Simulation summary

When AlBr5ClTi (P1) is calculated with DFT-r2SCAN (remark: doubtful: the cells may differ in a second way, such as a distortion that only some of them made, so their differences needn't come from the stated change), the ΔE_mix vs. R-3 TiAlBr6 and R-3 TiAlCl6 is -10.29 meV atom⁻¹.
When AlBrCl5Ti (P1) is calculated with DFT-PBEsol (remark: doubtful: the cells may differ in a second way, such as a distortion that only some of them made, so their differences needn't come from the stated change), the ΔE_mix vs. R-3 TiAlBr6 and R-3 TiAlCl6 is 6.119 meV atom⁻¹.